Simulation summary

Calculations on GaAl2PAs2 (I-4m2) with LDA (remark: without LO-TO splitting) yield a highest phonon wavenumber at q = 0 (without LO–TO splitting) of 420 1/cm. Calculations on ZnMgPtSb (F-43m, cubic) with HSE06 (remark: without LO-TO splitting) yield a highest phonon wavenumber at q = 0 (without LO–TO splitting) of 207 1/cm. With PBEsol, we obtain for Ag3Pd (I4/mmm, tetragonal) (remark: without LO-TO splitting) a highest phonon wavenumber at q = 0 (without LO–TO splitting) of 194 1/cm. With r2SCAN, we obtain for β-Co2As2O7 (at a pressure of 5 GPa) (remark: without LO-TO splitting) a highest phonon wavenumber at q = 0 (without LO–TO splitting) of 1026 1/cm.